| formula | method | remark | C-Si distance in the transition state (breaking bond) [Å] | magnitude of the transition state's imaginary frequency (rigid slab) [cm-1] | net Bader charge on the adsorbate in the transition state [e] | zero-point correction to the forward barrier [eV] |
|---|---|---|---|---|---|---|
| SiH3CH2CHCH2(ads) → CH2CHCH2(ads) + SiH3(ads) on NiSi(010) (Ni–Si termination, axis order b < a < c) | rev-vdW-DF2 | a much lower path may exist | 2.48 | 174 | -0.35 | -0.04 |